Computed values

## an O vacancy with added 2 H near the interface of orthorhombic Hf0.5Zr0.5O2(100) on amorphous SiO2, 1.9 Å into the amorphous SiO2 from interface 1
TASK results
remark: one site in one model; shallow levels aren't counted; the passivant doesn't stay bonded at the defect; the defect moves or rebonds away from this site
stable charge with the Fermi level at the VBM of orthorhombic Hf0.5Zr0.5O2: 4 e
stable charge with the Fermi level at the CBM of orthorhombic Hf0.5Zr0.5O2: -2 e